Formula  Space group  Case  Method  Result  lab value
Pb2CaB2Se6  No. 12  -  PET-OMat-S (machine-learned potential)  lowest optical phonon at the zone centre (negative if imaginary) -54.67 cm⁻¹  -
Ta6HgAu  No. 123  -  PET-OMAD-S (machine-learned potential)  lowest optical phonon at the zone centre (negative if imaginary) 30.16 cm⁻¹  -
Ru4CuGa5  No. 123  -  PET-MAD-S 1.6 (machine-learned potential)  lowest optical phonon at the zone centre (negative if imaginary) 57.89 cm⁻¹  -
Ge4SiC5  Cm  -  MACE-MPA-0 (machine-learned potential)  lowest optical phonon at the zone centre (negative if imaginary) 102.5 cm⁻¹  -
Ag3CuAl4  No. 47  -  EAM (force field)  lowest optical phonon at the zone centre (negative if imaginary) 90.59 cm⁻¹  -
SnSSe  No. 186  under biaxial strain of +3% in the (0001) plane  DFT (LDA)  lowest optical phonon at the zone centre (negative if imaginary) 28.27 cm⁻¹  -
orthopyroxene MgGeO3  -  -  DFT (r2SCAN)  lowest optical phonon at the zone centre (negative if imaginary) 59.36 cm⁻¹  -
ZrSiO4  No. 65  -  DFT-PBEsol  lowest optical phonon at the zone centre (negative if imaginary) 133.6 cm⁻¹; mean electronic relative permittivity 4.595; long-wavelength refractive index (mean over directions) 2.143  ZrSiO4 (phase not stated): electronic permittivity = 3.8 (refractive index squared); ZrSiO4 (zircon, I41/amd): refractive index = 1.923 (at 589.3 nm, 293 K)
Ni2N  No. 60  -  DFT-PBEsol  lowest optical phonon at the zone centre (negative if imaginary) 68.14 cm⁻¹  -
ordered In0.25Ga0.25Al0.5Sb  No. 160  -  DFT-PBEsol  lowest optical phonon at the zone centre (negative if imaginary) 30.80 cm⁻¹  -
HfV2SnS8  No. 10  -  rVV10  lowest optical phonon at the zone centre (negative if imaginary) -120.3 cm⁻¹  -
C2H2N6O4  No. 14  -  rVV10  lowest optical phonon at the zone centre (negative if imaginary) 36.93 cm⁻¹  -